First-principles data

| Formula | Symmetry | Case | Functional | Remark | Result |
|---|---|---|---|---|---|
| Mg3CdTe4 | P-43m | Zn on Mg's site, an ordered alloy, with the pure elements as reservoirs | r²SCAN+rVV10 with HSE06 band edges | not checked against measurements | E_form (E_F at midgap) 1.08 eV; equilibrium charge state for a mid-gap Fermi level 0.00 e |
| lead zirconate titanate 50/50 | R3m, No. 160 | beryllium substitutional on zirconium (Be(Zr)), chemical potentials referenced to the elemental phases | rev-vdW-DF2 with HSE06 band edges | not checked against measurements | E_form (E_F at midgap) 3.52 eV; equilibrium charge state for a mid-gap Fermi level -2 e |
| ordered AlSb0.5As0.5 | P-4m2, No. 115 | carbon in an interstitial position (C(i)), ordered compound, μ_i set to the pure elements | rev-vdW-DF2 with HSE06 band edges | a lower state may be missing; not checked against measurements | E_form (E_F at midgap) 3.56 eV; equilibrium charge state for a mid-gap Fermi level 0.00 e |
| GaAlSb2 | P-4m2 | Mn on Ga's site, an ordered alloy, with the pure elements as reservoirs | r²SCAN+rVV10 with HSE06 band edges | not checked against measurements | E_form (E_F at midgap) 0.56 eV; equilibrium charge state for a mid-gap Fermi level -1 e |
| rhombohedral barium metatitanate | - | tungsten substitutional on titanium (W(Ti)), chemical potentials referenced to the elemental phases | r²SCAN with HSE06 band edges | not checked against measurements | E_form (E_F at midgap) 1.21 eV; equilibrium charge state for a mid-gap Fermi level 2 e |
| BiSbTe3 | P2/m, No. 10 | beryllium substitutional on antimony (Be(Sb)), ordered compound, μ_i set to the pure elements | r²SCAN+rVV10 with HSE06 band edges | an unsure finite-size correction; not checked against measurements | E_form (E_F at midgap) 0.14 eV; equilibrium charge state for a mid-gap Fermi level -1 e |
| tetraboron carbide | Cm, No. 8 | bismuth substitutional on carbon (Bi(C)), substitutional 2a site bonded to 6 B, mean bond length at the site 1.74 Å, atoms exchanged with the pure elemental phases | r²SCAN with HSE06 band edges | not converged with the cell's size; not checked against measurements | E_form (E_F at midgap) 8.56 eV; equilibrium charge state for a mid-gap Fermi level 1 e |
| Ge4Se3S | P-1 | interstitial Ru, an ordered alloy, in the growth that favours it most, with chemical potentials relative to the elements of -1.02 eV for Ru | r²SCAN+rVV10 with HSE06 band edges | a lower state may be missing; not checked against measurements | E_form (E_F at midgap) 2.15 eV |
| ordered In0.125Al0.875N | Cm, No. 8 | scandium substitutional on aluminum (Sc(Al)), ordered compound, not a random alloy, Wyckoff site 2a, 4 × N at d_avg = 1.91 Å, Δμ_i = 0 for every element i (relative to the pure element) | r²SCAN with HSE06 band edges | not checked against measurements | E_form (E_F at midgap) -0.18 eV; equilibrium charge state for a mid-gap Fermi level 0.00 e |
| Al8SbAs7 | F-43m | Li on Al's site, an ordered alloy, on the 16e site with 4 As neighbours at a mean 2.48 Å, with the pure elements as reservoirs | r²SCAN with HSE06 band edges | not checked against measurements | E_form (E_F at midgap) 1.33 eV; equilibrium charge state for a mid-gap Fermi level -2 e |
| ordered Ga0.125Al0.875N | Cm, No. 8 | lithium substitutional on gallium (Li(Ga)), ordered compound, μ_i set to the pure elements | r²SCAN with HSE06 band edges | not checked against measurements | E_form (E_F at midgap) 2.21 eV; equilibrium charge state for a mid-gap Fermi level -2 e |
| ordered Mg0.25Zn0.75Se | P-43m, No. 215 | silicon in an interstitial position (Si(i)), ordered compound, μ_i set to the pure elements | r²SCAN with HSE06 band edges | a lower state may be missing; not checked against measurements | E_form (E_F at midgap) 3.50 eV; equilibrium charge state for a mid-gap Fermi level 2 e |